DFT results

Task: estimate the PBEsol result for the band of the skeletal bend at CH bonded to two C and O (mixed with the skeletal bend at Al bonded to C and three O; rock of CH3 bonded to C; one mode per cell) at the reacting site after the step O-SiMe3* + AlMe2(OiPr) → O-AlMe(OiPr)* + SiMe4 (earlier: SiMe3(NMe2) binds at O-H and loses NMe2 as HNMe2) on α-cristobalite SiO2(101) with a single-silanol density of 4.9 nm⁻² (1.6 nm² cell) (remark: not checked against measurements; the product may have lower forms).
Answer: IR band intensity per simulation cell (electric field along the surface normal) 2.6 km/mol